Simulation summary

rubidium phosphinate (Pnma), hydrogen self-interstitial
functional: r²SCAN with HSE06 band edges
transition level above valence band (+1/-1): 4.31 eV
transition level below conduction band (+1/-1): 2.47 eV

rutile tin(IV) oxide (P42/mnm), antimony-for-tin substitution next to a nitrogen-for-oxygen substitution
functional: HSE06
transition level above valence band (+1/0): 1.76 eV
transition level below conduction band (+1/0): 1.08 eV

MgZn7O8 (P3m1), (11-20) surface, ending in MgZn3O4 over Zn4O4, from the bulk band edges
functional: r2SCAN
electron affinity: 4.37 eV

Y2GeCl2 (P-3m1)
functional: r²SCAN+rVV10
layer thickness between outermost nuclei: 6.35 Å
layer strain when freed: -0.3 %
layer spacing in the crystal: 9.14 Å
shortest contact between layers: 3.67 Å